| Formula | Symmetry | Method | Remark | Result |
|---|---|---|---|---|
| Ag2ZnPbSe4 | I-4 | DFT (PBEsol) | - | isotropic shear modulus μ (Hill approximation) 14.09 GPa; Hill-averaged Young's modulus 38.89 GPa; c11 65.47 GPa; c12 50.43 GPa; c13 48.15 GPa; c33 63.50 GPa |
| LaAuCo2 | R3m | SevenNet-0 (machine-learned potential) | - | isotropic shear modulus μ (Hill approximation) 17.12 GPa; Hill-averaged Young's modulus 48.32 GPa; c11 123.8 GPa; c12 85.96 GPa; c13 74.99 GPa; c33 106.1 GPa |
| Ag2ZnSiSe3S | Pmn2_1 | PET-OMat-S+D3(BJ) (machine-learned potential) | - | isotropic shear modulus μ (Hill approximation) 18.01 GPa; Hill-averaged Young's modulus 49.06 GPa; highest phonon frequency at q = 0 for the cell used in the calculation 484.2 cm⁻¹; energy relative to the composition-weighted average of Ag2ZnSiS4 and Ag2ZnSiSe4 in their Pmn21 forms -4.339 meV per atom; Poisson's ratio (Hill) 0.362; v_L (polycrystal) 3.991 km s⁻¹ |
| SrSnHgO2Cl2 | Cm | MACE-MPA-0 (machine-learned potential) | - | isotropic shear modulus μ (Hill approximation) 14.41 GPa; Hill-averaged Young's modulus 37.71 GPa; Poisson's ratio (Hill) 0.308; v_L (polycrystal) 3.105 km s⁻¹; transverse wave speed c_T in a polycrystalline solid 1.635 km s⁻¹; θ_D from the mean sound velocity 193.0 K |
| KNaIn2Si2 | P4mm | DFT (PBEsol) | - | isotropic shear modulus μ (Hill approximation) 11.74 GPa; Hill-averaged Young's modulus 31.07 GPa; c11 51.73 GPa; c12 34.50 GPa; c13 16.16 GPa; c33 38.10 GPa |
| Ga8TeSe7 | P3m1 | PET-MAD-S 1.6+D3(BJ) (machine-learned potential) | - | isotropic shear modulus μ (Hill approximation) 18.76 GPa; Hill-averaged Young's modulus 46.91 GPa; c11 94.29 GPa; c12 24.81 GPa; c13 10.36 GPa; c33 36.67 GPa |
| ordered AlAs0.25P0.75 | P3m1 | PET-OMAD-S (machine-learned potential) | - | isotropic shear modulus μ (Hill approximation) 39.14 GPa; Hill-averaged Young's modulus 101.0 GPa; c11 138.2 GPa; c12 60.45 GPa; c13 42.15 GPa; c33 154.4 GPa |
| NiCoGe2Si2 | R3m | SevenNet-l3i5 (machine-learned potential) | - | isotropic shear modulus μ (Hill approximation) 27.42 GPa; Hill-averaged Young's modulus 77.13 GPa; c11 181.1 GPa; c12 123.8 GPa; c13 114.5 GPa; c33 169.9 GPa |
| ZnCdSn3O8 | Cm | DFT (PBEsol) | - | isotropic shear modulus μ (Hill approximation) 27.27 GPa; Hill-averaged Young's modulus 76.20 GPa; highest phonon frequency at q = 0 for the cell used in the calculation 648.0 cm⁻¹; Poisson's ratio (Hill) 0.397; v_L (polycrystal) 4.963 km s⁻¹; transverse wave speed c_T in a polycrystalline solid 2.050 km s⁻¹ |
| geikielite (MgTiO3) | R-3 | DFT (r2SCAN) | - | isotropic shear modulus μ (Hill approximation) 97.23 GPa; Hill-averaged Young's modulus 247.8 GPa; c11 349.3 GPa; c12 147.6 GPa; c13 95.74 GPa; c33 289.6 GPa |
| MgCu2WO6 | R3 | DFT (PBEsol) | - | isotropic shear modulus μ (Hill approximation) 52.42 GPa; Hill-averaged Young's modulus 140.6 GPa; c11 228.4 GPa; c12 129.8 GPa; c13 97.94 GPa; c33 225.3 GPa |
| Cs2KOI | P4/mmm | SevenNet-l3i5 (machine-learned potential) | - | isotropic shear modulus μ (Hill approximation) 8.98 GPa; Hill-averaged Young's modulus 22.99 GPa; c11 30.40 GPa; c12 9.68 GPa; c13 11.26 GPa; c33 31.98 GPa |
| YCuSn | P4/nmm | PET-OMat-S (machine-learned potential) | - | isotropic shear modulus μ (Hill approximation) 37.96 GPa; Hill-averaged Young's modulus 97.24 GPa; c11 128.5 GPa; c12 37.52 GPa; c13 51.52 GPa; c33 128.0 GPa |
| Tl2SrSnTe4 | I-42m | DFT (PBEsol) | - | isotropic shear modulus μ (Hill approximation) 6.34 GPa; Hill-averaged Young's modulus 17.50 GPa; c11 36.87 GPa; c12 14.74 GPa; c13 16.95 GPa; c33 50.38 GPa |
| Sr2ThLi2S5 | C2/m | MACE-MPA-0 (machine-learned potential) | - | isotropic shear modulus μ (Hill approximation) 24.61 GPa; Hill-averaged Young's modulus 62.93 GPa; Poisson's ratio (Hill) 0.279; v_L (polycrystal) 4.415 km s⁻¹; transverse wave speed c_T in a polycrystalline solid 2.446 km s⁻¹; θ_D from the mean sound velocity 283.3 K |
| NbRh2Zn | I4/mmm | PET-OMat-S (machine-learned potential) | - | isotropic shear modulus μ (Hill approximation) 69.94 GPa; Hill-averaged Young's modulus 188.2 GPa; c11 256.0 GPa; c12 160.2 GPa; c13 184.1 GPa; c33 264.6 GPa |
| GaAl3B2Sb6 | P3m1 | DFT (PBEsol) | - | isotropic shear modulus μ (Hill approximation) 33.69 GPa; Hill-averaged Young's modulus 85.50 GPa; c11 105.5 GPa; c12 37.58 GPa; c13 33.30 GPa; c33 138.0 GPa |
| CaPdSb2O6 | R3 | DFT (PBEsol) | - | isotropic shear modulus μ (Hill approximation) 21.73 GPa; Hill-averaged Young's modulus 57.00 GPa; c11 121.6 GPa; c12 74.77 GPa; c13 23.54 GPa |
| CaInGeH | P3m1 | SevenNet-0 (machine-learned potential) | - | isotropic shear modulus μ (Hill approximation) 11.47 GPa; Hill-averaged Young's modulus 31.31 GPa; c11 61.24 GPa; c12 32.65 GPa; c13 31.28 GPa; c33 41.53 GPa |
| KBC | P6_3/mmc | DFT (PBEsol) | - | isotropic shear modulus μ (Hill approximation) 100.9 GPa; Hill-averaged Young's modulus 238.7 GPa; c11 391.2 GPa; c12 66.74 GPa; c13 -0.60 GPa; c33 256.2 GPa |
| Mo2PtRh | I4/mmm | MACE-MPA-0 (machine-learned potential) | - | isotropic shear modulus μ (Hill approximation) 151.3 GPa; Hill-averaged Young's modulus 385.3 GPa; c11 424.3 GPa; c12 251.6 GPa; c13 180.1 GPa; c33 477.6 GPa |
| CdBi2HfO6 | R3 | DFT (PBEsol) | - | isotropic shear modulus μ (Hill approximation) 27.12 GPa; Hill-averaged Young's modulus 74.53 GPa; c11 177.7 GPa; c12 126.4 GPa; c13 59.71 GPa |
| ScGaO3 | Pcca | MACE-MPA-0+D3(BJ) (machine-learned potential) | - | isotropic shear modulus μ (Hill approximation) 60.66 GPa; Hill-averaged Young's modulus 155.1 GPa; Poisson's ratio (Hill) 0.279; v_L (polycrystal) 6.553 km s⁻¹; transverse wave speed c_T in a polycrystalline solid 3.630 km s⁻¹; θ_D from the mean sound velocity 529.8 K |
| MgCd3Zn3S7 | R3m | PET-OMat-S (machine-learned potential) | - | isotropic shear modulus μ (Hill approximation) 22.80 GPa; Hill-averaged Young's modulus 60.48 GPa; c11 91.43 GPa; c12 40.55 GPa; c13 37.70 GPa; c33 108.7 GPa |
| Zn3In3As2PTe3 | Cm | MACE-MPA-0+D3(BJ) (machine-learned potential) | - | isotropic shear modulus μ (Hill approximation) 21.85 GPa; Hill-averaged Young's modulus 58.26 GPa; highest phonon frequency at q = 0 for the cell used in the calculation 322.4 cm⁻¹; energy relative to the composition-weighted average of ZnInAsTe and ZnInPTe in their R3m forms -5.037 meV per atom; Poisson's ratio (Hill) 0.333; v_L (polycrystal) 4.001 km s⁻¹ |
| CoGaGe | F-43m | SevenNet-l3i5 (machine-learned potential) | - | isotropic shear modulus μ (Hill approximation) 21.65 GPa; Hill-averaged Young's modulus 60.91 GPa; c11 128.7 GPa; c12 98.75 GPa; c44 27.70 GPa; Poisson's ratio (Hill) 0.407 |
| Cu2B2STe3 | C2 | PET-MAD-S 1.6 (machine-learned potential) | - | isotropic shear modulus μ (Hill approximation) 44.12 GPa; Hill-averaged Young's modulus 112.1 GPa; highest phonon frequency at q = 0 for the cell used in the calculation 564.3 cm⁻¹; Poisson's ratio (Hill) 0.270; v_L (polycrystal) 4.844 km s⁻¹; transverse wave speed c_T in a polycrystalline solid 2.719 km s⁻¹ |
| Ga3AlAs2Sb2 | Pmm2 | DFT (PBEsol) | - | isotropic shear modulus μ (Hill approximation) 33.46 GPa; Hill-averaged Young's modulus 84.38 GPa; Poisson's ratio (Hill) 0.261; empirically predicted hardness H_V 5.052 GPa; v_L (polycrystal) 4.504 km s⁻¹; transverse wave speed c_T in a polycrystalline solid 2.562 km s⁻¹ |
| Cu2TlGaSe4 | I-4 | DFT (r2SCAN) | - | isotropic shear modulus μ (Hill approximation) 24.59 GPa; Hill-averaged Young's modulus 65.08 GPa; highest phonon frequency at q = 0 for the cell used in the calculation 228.0 cm⁻¹; energy relative to the composition-weighted average of CuGaSe2 and CuTlSe2 in their I-42d forms 8.961 meV per atom; Poisson's ratio (Hill) 0.324; v_L (polycrystal) 3.876 km s⁻¹ |
| LaHF2 | R3m | PET-MAD-S 1.6+D3(BJ) (machine-learned potential) | doubtful: it relaxed to a cell whose proportions differ from the given one's by over 8% | isotropic shear modulus μ (Hill approximation) 27.65 GPa; Hill-averaged Young's modulus 71.64 GPa; c11 190.5 GPa; c12 72.56 GPa; c13 34.69 GPa; c33 38.61 GPa |
| In2Al2PSb3 | P3m1 | DFT (PBEsol) | - | isotropic shear modulus μ (Hill approximation) 25.27 GPa; Hill-averaged Young's modulus 65.34 GPa; c11 88.38 GPa; c12 38.09 GPa; c13 27.93 GPa; c33 108.1 GPa |
| Ba2CuPdGe6 | Amm2 | MACE-MPA-0 (machine-learned potential) | - | isotropic shear modulus μ (Hill approximation) 27.29 GPa; Hill-averaged Young's modulus 71.17 GPa; Poisson's ratio (Hill) 0.304; v_L (polycrystal) 3.841 km s⁻¹; transverse wave speed c_T in a polycrystalline solid 2.039 km s⁻¹; θ_D from the mean sound velocity 241.1 K |